Computed values

We ran r2SCAN meta-GGA on a neutral Ag vacancy (V$_\text{Ag}$) (site 2 of 2) in Ag$_4$Al$_3$ [R3, #146] (28-atom cell) and found that its density of states within about 0.4 eV of the Fermi energy is 0.287 states/eV per atom.
When Au$_2$BiIn$_2$Sb [P$\bar{4}$m2, #115] is calculated with DFT-LDA, the density of states within about 0.4 eV of the Fermi energy is 0.339 states/eV per atom.
We ran HSE06 hybrid DFT on Mn substituting for Pd (Mn$_\text{Pd}$) (4-fold site) in Ge$_2$Pd$_6$S [P$\bar{6}$2m, #189] (16.7% Mn) (remark: doubtful: it relaxed to a cell whose proportions differ from the given one's by over 8%) and found that its density of states within about 0.4 eV of the Fermi energy is 0.301 states/eV per atom, its spin polarization around the Fermi energy is 24.13 %, its net μ$_{spin}$ per cell is 3.462 μ_B and its max. atomic spin moment m$_s$ is 4.064 μ_B.
When Ag$_3$Cu$_3$Sn$_2$ [Pmm2, #25] is calculated with DFT (PBEsol), the density of states within about 0.4 eV of the Fermi energy is 0.261 states/eV per atom.